Computed values

CoHfSi2Zr (No. 12) by DFT (r2SCAN) => quadrupole coupling size (Zr) 18.8 MHz, highest NQR line (Zr) 5.25 MHz, field gradient Vzz (Co) 4.50 ×10²¹ V/m², field gradient's asymmetry (Co) 0.49, quadrupole coupling size (Co) 45.7 MHz, highest NQR line (Co) 9.55 MHz
Na2S2O6·2H2O (Pnma) by DFT (r2SCAN) => hole mass (along a) 19 m_e, hole mass (along b) 21 m_e, hole mass (along c) 23 m_e
AgAuS3Te (No. 11) by DFT (r2SCAN) => states at the Fermi level 0.012 per eV per atom
Pt6Y5 (No. 65) by DFT (r2SCAN) => volume 21.9 Å³/atom
DyNaO4Si (No. 62) by r²SCAN shifted to the HSE06 gap => refractive index at 589 nm (along a) 1.70, refractive index at 589 nm (along b) 1.68, refractive index at 589 nm (along c) 1.67
CuMnS3Tl (No. 11) by DFT (r2SCAN) => states at Fermi level with spin-orbit coupling 0.32 per eV per atom
Ba6I3PSe2 (No. 12) by r²SCAN+rVV10 => volume 38.9 Å³/atom
ε-Cu15Si4 by DFT (r2SCAN) => nearest neighbours (Cu–Si) 2.41 Å, nearest neighbours (Cu–Cu) 2.46 Å
AsGaO3 (No. 8) by hybrid DFT (HSE06) => computed least direct gap 5.33 eV, computed band gap with spin-orbit coupling 4.38 eV
F11SrZr2 (No. 72) by DFT (r2SCAN) => computed whole band gap of the insulating spin 7.11 eV
C16H12N2O4PbS (No. 2) by r²SCAN+rVV10 => electrons per atom (filled shells, Pb 6p) 1.0, band centre from the valence band top (filled shells, Pb 6p) -3.39 eV, electrons per atom (filled shells, C 2p) 2.6, band centre from the valence band top (filled shells, C 2p) -5.53 eV, electrons per atom (filled shells, O 2p) 4.7, band centre from the valence band top (filled shells, O 2p) -3.39 eV
Nb12SnZn3 (No. 47) by DFT (r2SCAN) => wavelength (dip in reflectance) 480 nm, reflectance (dip in reflectance) 55 %
CuSe4Ta4Te4 (No. 216) by DFT (r2SCAN) => mean Bader charge (Cu) 0.19 e, mean Bader charge (Ta) 1.43 e, mean Bader charge (Te) -0.61 e, mean Bader charge (Se) -0.87 e
Ag2Se5Sr2U (No. 12) by r²SCAN+rVV10 => electron density of states mass 6.6 m_e, effective density of conduction states at 300 K 4.2e+20 per cm³, distance to the next conduction band of its spin 0.23 eV, hole mass 1.6 m_e, hole density of states mass 2.6 m_e, effective density of valence states at 300 K 1.1e+20 per cm³
CaF12Rb4Zn3 (No. 229) by DFT (r2SCAN) => field gradient's asymmetry (Zn) 0.00, quadrupole coupling size (Zn) 9.60 MHz, highest NQR line (Zn) 2.88 MHz
Ag4Ga5In2 (No. 71) by DFT (r2SCAN) => nearest neighbours (Ga–Ga) 2.61 Å, nearest neighbours (Ag–Ga) 2.68 Å, nearest neighbours (Ag–In) 2.87 Å
B4Ca3H12O3 (No. 36) by DFT (r2SCAN) => shear modulus 24.5 GPa, Young's modulus 63.1 GPa, Poisson ratio 0.29, density 1.77 g/cm³, hydrostatic bulk modulus 49.8 GPa, universal anisotropy index 0.08
Ca2Ge2Ir (No. 127) by DFT (r2SCAN) => reflectance (450 nm) 39 %, reflectance (550 nm) 42 %, reflectance (633 nm) 45 %, reflectance (650 nm) 45 %
AcCa2N4Nb (No. 31) by DFT (r2SCAN) => volume 18.3 Å³/atom
CrSnTe4Tl (No. 6) by r²SCAN+rVV10 => sizes of spin moments (with spin-orbit coupling, Cr) 3.14 μB
Bi5In5Sn2 (No. 12) by r²SCAN+rVV10 => bulk modulus 46 GPa
Ga6Mn6Zr (No. 44) by DFT (r2SCAN) => nearest neighbours (Mn–Mn) 2.51 Å, nearest neighbours (Mn–Ga) 2.56 Å, nearest neighbours (Zr–Ga) 2.90 Å
Au2Lu (No. 139) by DFT (r2SCAN) (remark: metallic, and in good metals electrons carry most of the heat) => bulk over shear modulus 2.53, longitudinal sound speed 3.40 km/s, transverse sound speed 1.73 km/s, mean sound speed 1.94 km/s, Debye temperature 213 K, minimum lattice thermal conductivity 0.52 W/(m K)
low-temperature Cu7PS6 by DFT (r2SCAN) => nearest neighbours (P–S) 2.06 Å, nearest neighbours (Cu–S) 2.14 Å